Computed values

Formula, Case, Theory, Remark, Result
"hydroxylated α-cristobalite SiO2(101) (single silanols, 4.9 OH/nm²)", "band of the Si-O stretch of OH bonded to Si (mixed with the motion of the slab's own bonds; 2 modes per cell) at the reacting site before the step O-HfCl3* + iPrOH → O-HfCl2(OiPr)* + HCl (earlier: HfCl4 binds at O-H and loses Cl as HCl), lateral cell size 1.6 nm²", PBEsol, such values missed their lab check in r2SCAN+rVV10, ω_harm (intensity-weighted mean) 969 cm-1
Ge at the coincidence interface of Ru(0001) with bcc Ta(110), "one solute atom per 0.76 nm², matched at 6:5 surface cells, rotated by 19.5°, Ta strained by 0.2% and -1.8%", RPBE, "not checked against measurements; an idealized interface, with no sites tried inside the Ta", "solute binding energy at the most stable site relative to a substitutional site in bulk Ru, negative if bound -0.47 eV"
(001)-oriented polar orthorhombic Hf0.5Zr0.5O2 (space group Pca2_1) between short-circuited (110)-oriented molybdenum electrodes, "8 cation planes thick, ordered alloy, bcc Mo strained to fit the film, abrupt single-domain model, polarization counted from cubic fluorite, with Zr in place of all the outermost cations at its top interface, polarized away from the top interface", r2SCAN+rVV10, not checked against measurements, change in conduction band offset at the top electrode relative to the stoichiometric interface 0.24 eV
GaAlAs2 (P-4m2) with S on 6.25% of the As sites (1.4×10²¹ cm⁻³), "ordered alloy, periodic array of neutral dopants, at the undoped r2SCAN lattice, no spin-orbit coupling", HSE06 on r2SCAN geometries, this method missed its lab check, "conductivity effective mass along c (pristine host, rigid-band model, same electron density) 0.390 m0; optical effective mass normal to c of the undoped host at the same electron density in the rigid-band approximation 0.341 m0"